1. (131)-oriented Gd3InSi surface [No. 65]: r²SCAN work function φ 3.27 eV
2. (110)-oriented Heusler Pd2HfAl surface: r²SCAN work function φ 4.15 eV